{"compound": "Ba2SiSe4", "space_group": "No. 11", "method": "PBEsol", "volume [Å³/atom]": 29.2}
{"compound": "SrMgAsCl", "space_group": "No. 160", "method": "TASK", "mean electron effective mass [m_e]": 0.45}
{"compound": "Mo3WO8", "space_group": "No. 221", "method": "PBEsol+SOC", "remark": "doubtful: it includes the strain energy of another functional's geometry", "energy of mixing from MoO2 and WO2 in the Fm-3m structure [meV/atom]": -5.934}
{"compound": "Ca4ZnCuO6", "space_group": "C2/m", "method": "PBEsol+SOC", "largest spin moment on one atom [μB]": 0.479, "largest orbital moment on one atom, in size [μB]": 0.020}
{"compound": "cubic perovskite CsCaCl3", "space_group": "Pm-3m", "method": "HSE06", "calculated smallest direct gap [eV]": 6.864}
{"compound": "barium zinc fluoride", "space_group": "No. 63", "measured": "BaZnF4 (Cmc21): refractive index = 1.517 (at 530 nm, middle principal value)", "method": "r2SCAN", "lowest optical phonon at the zone centre (negative if imaginary) [cm⁻¹]": -84.53, "mean electronic relative permittivity": 2.448, "long-wavelength refractive index (mean over directions)": 1.565}
{"compound": "Cd5STe4", "space_group": "No. 119", "method": "LDA", "calculated band gap [eV]": 0.48}
{"compound": "B2Cl3I3", "space_group": "P-6", "system": "at 0.5 GPa", "method": "rVV10", "lowest optical phonon at the zone centre (negative if imaginary) [cm⁻¹]": 38.10}
{"compound": "Cs2POF5", "space_group": "No. 107", "method": "r2SCAN", "remark": "doubtful", "hole mass (harmonic mean over directions) [m_e]": 3.606}
{"compound": "LuGa3Al2", "space_group": "No. 164", "method": "WC", "formation energy [eV/atom]": -0.28}
{"compound": "Pb4HgS5", "space_group": "No. 166", "method": "revPBE0", "calculated band gap [eV]": 1.68}
{"compound": "Ag2Au", "space_group": "No. 139", "system": "under biaxial strain of +1% in the (001) plane", "method": "HSEsol+SOC", "density of states within about 0.2 eV of the Fermi level [states/eV per atom]": 0.195, "mean Fermi velocity [10⁵ m/s]": 14.19, "energy relative to the unstrained cell [meV/atom]": 1.427, "mean in-plane stress, positive in tension [GPa]": 1.000}